LDA run on cubic antiperovskite Sr3SiO (Pm-3m) finished: speed of sound (longitudinal, polycrystalline) = 5.244 km/s, transverse elastic wave velocity in the polycrystal = 3.214 km/s, ΘD (elastic) = 365.8 K
HSE06 run on Ba4Bi3SbO10 (P1) finished: speed of sound (longitudinal, polycrystalline) = 3.188 km/s, transverse elastic wave velocity in the polycrystal = 1.798 km/s, ΘD (elastic) = 223.4 K
PET-MAD-S 1.6 (machine-learned potential) run on AlInGaBSb2As2 (Pm) finished: speed of sound (longitudinal, polycrystalline) = 4.591 km/s, transverse elastic wave velocity in the polycrystal = 2.635 km/s, ΘD (elastic) = 300.8 K
PET-MAD-S 1.6 (machine-learned potential) run on InAl2AsPSb (C2) finished: speed of sound (longitudinal, polycrystalline) = 4.908 km/s, transverse elastic wave velocity in the polycrystal = 2.706 km/s, ΘD (elastic) = 304.1 K
GGA-PBEsol run on MoAg (P21/m) finished: speed of sound (longitudinal, polycrystalline) = 5.046 km/s, transverse elastic wave velocity in the polycrystal = 2.523 km/s, ΘD (elastic) = 334.5 K
PET-OMat-S (machine-learned potential) run on Nb6VPt (Pm-3) finished: speed of sound (longitudinal, polycrystalline) = 5.345 km/s, transverse elastic wave velocity in the polycrystal = 2.694 km/s, ΘD (elastic) = 346.0 K
GGA-PBEsol run on Ta5NbCd3Ag (Amm2) finished: speed of sound (longitudinal, polycrystalline) = 4.142 km/s, transverse elastic wave velocity in the polycrystal = 2.225 km/s, ΘD (elastic) = 280.9 K
PET-OMat-S (machine-learned potential) run on ScRuNiAl (F-43m) finished: speed of sound (longitudinal, polycrystalline) = 6.105 km/s, transverse elastic wave velocity in the polycrystal = 3.301 km/s, ΘD (elastic) = 450.7 K
GGA-PBEsol run on BaSr2CaSe2S2 (P2/m) finished: speed of sound (longitudinal, polycrystalline) = 4.598 km/s, transverse elastic wave velocity in the polycrystal = 2.674 km/s, ΘD (elastic) = 288.9 K
GGA-PBEsol run on MnPb2 (I4/mcm) (remark: not the ground state) finished: speed of sound (longitudinal, polycrystalline) = 2.636 km/s, transverse elastic wave velocity in the polycrystal = 1.509 km/s, ΘD (elastic) = 177.2 K
GGA-PBEsol run on Hf5ZrGa3N3 (Cm) finished: speed of sound (longitudinal, polycrystalline) = 5.266 km/s, transverse elastic wave velocity in the polycrystal = 3.119 km/s, ΘD (elastic) = 414.5 K
PET-OMat-S (machine-learned potential) run on Ba2ZrPtO6 (Fm-3m) finished: speed of sound (longitudinal, polycrystalline) = 5.933 km/s, transverse elastic wave velocity in the polycrystal = 3.319 km/s, ΘD (elastic) = 454.0 K
LDA run on Be4Se3O (P-43m) finished: speed of sound (longitudinal, polycrystalline) = 6.655 km/s, transverse elastic wave velocity in the polycrystal = 3.960 km/s, ΘD (elastic) = 547.0 K
GGA-PBEsol run on Cu2NiCo (P4/mmm) finished: speed of sound (longitudinal, polycrystalline) = 5.508 km/s, transverse elastic wave velocity in the polycrystal = 2.680 km/s, ΘD (elastic) = 404.6 K
PET-MAD-S 1.6 (machine-learned potential) run on Ir7In (Fm-3m) finished: speed of sound (longitudinal, polycrystalline) = 4.816 km/s, transverse elastic wave velocity in the polycrystal = 2.754 km/s, ΘD (elastic) = 371.9 K
GGA-PBEsol run on Sc3AlAsS3 (Immm) finished: speed of sound (longitudinal, polycrystalline) = 6.419 km/s, transverse elastic wave velocity in the polycrystal = 3.615 km/s, ΘD (elastic) = 458.6 K